- Si: the Si(001) surface with 4 Cl and 2 Si added, structure 624bbf: DFT (r2SCAN) energy from the start -0.87 eV